{"compound": "t-ZrO2 (101) slab in vacuum (P42/nmc, 5 cation layers)", "system": "both surfaces with 1 × (2 Cl in place of one O) per 45 Å² cell each, indexed to a 3.6 Å × 3.6 Å × 5.2 Å cell", "method": "LDA on r²SCAN+rVV10 geometries", "remark": "not checked against measurements", "surface energy γ (mean of both faces, relative to the crystal and free HCl and H2O at 0 K) [J/m^2]": 0.6, "energy with respect to the bulk monoclinic (P21/c) phase and isolated HCl and H2O molecules at 0 K [meV per cation]": 229.6, "polymorph energy of the bulk from which the slab was cut, measured from the monoclinic (P21/c) bulk [meV per cation]": 54.7, "ΔE per O → 2 Cl exchange vs. the bare slab (HCl in, H2O out, negative if favorable) [eV]": -2.256, "absolute vacuum-level difference between the two surfaces [eV]": 0.00}
{"compound": "a free-standing (001) film of 9 cation layers cut from rutile (P42/mnm) GeO2", "system": "bare", "method": "LDA on r²SCAN+rVV10 geometries", "remark": "not checked against measurements", "surface energy γ (mean of both faces) [J/m^2]": 2.5, "excess energy over the rutile-type (P42/mnm) bulk crystal [meV per cation]": 678.5, "absolute vacuum-level difference between the two surfaces [eV]": 0.00}
{"compound": "a free-standing (100) film of 8 cation layers cut from anatase (I41/amd) TiO2", "system": "2×1 cell, with 4 × (O replaced by NH) on each face per 72 Å² cell", "method": "r²SCAN on r²SCAN+rVV10 geometries", "remark": "not checked against measurements", "surface energy γ (mean of both faces, relative to the crystal and free NH3 and H2O at 0 K) [J/m^2]": 1.6, "ΔE per O → NH substitution vs. the bare slab (NH3 in, H2O out, negative if favorable) [eV]": 0.961}
{"compound": "slab model of the orthorhombic Pca21 HfO2 (001) surface (free-standing, 4 cation layers)", "system": "P ∥ c, 2 H2O(ads) per face and 1 H⁺ transferred (+ face → − face) per 26 Å² cell", "method": "one-shot HSE06 on r²SCAN+rVV10 orbitals and geometries", "remark": "not checked against measurements", "surface energy γ (mean of both faces, relative to the crystal and free H2O at 0 K) [J/m^2]": -0.1, "formation energy relative to monoclinic P21/c bulk and gas-phase H2O at 0 K [meV per cation]": 32.0, "polymorph energy of the bulk from which the slab was cut, measured from the monoclinic (P21/c) bulk [meV per cation]": 71.9}
{"compound": "Al3Ta (103) surface", "space_group": "I4/mmm", "system": "outer planes as cut: Al/Ta/Al/Al at depths of 0.0/0.6/1.1/1.7 Å, axes: 3.8 × 3.8 × 8.6 Å", "method": "optB88-vdW//rev-vdW-DF2", "remark": "not checked against measurements", "surface energy γ (at mid-range chemical potentials) [J/m^2]": 2.6}
{"compound": "unsupported (0001) slab of corundum-type α-Al2O3 (space group R-3c) containing 8 cation layers", "system": "indices for (a, b, c) = (4.8, 4.8, 13.0) Å, 1 HF(ads) per 20 Å² on each side", "method": "one-shot HSE06 on r²SCAN+rVV10 orbitals and geometries", "remark": "not checked against measurements", "surface energy γ (mean of both faces, relative to the crystal and free HF at 0 K) [J/m^2]": 0.1, "E − E(bulk R-3c corundum + free HF) at 0 K [meV per cation]": 13.7, "E_ads per HF on the clean slab (negative if exothermic) [eV]": -2.018}
{"compound": "freestanding (10-10)-oriented film of wurtzite ZnO (P63mc, 6 cation layers thick)", "system": "(2×1) cell, 2 H2O(ads)/34 Å² on each side", "method": "PBEsol on r²SCAN+rVV10 geometries", "remark": "the same calculation in r2SCAN+rVV10 missed its lab check", "surface energy γ (mean of both faces, relative to the crystal and free H2O at 0 K) [J/m^2]": -0.3, "E_ads per H2O on the clean slab (negative if exothermic) [eV]": -1.371}
{"compound": "Mo3Al (211) surface", "space_group": "Pm-3n", "system": "outer planes as cut: Mo2/Al2Mo2/Mo2/Mo2 at depths of 0.0/0.5/1.0/2.0 Å", "method": "r²SCAN+rVV10//rev-vdW-DF2", "remark": "not checked against measurements", "surface energy γ [J/m^2]": 3.4}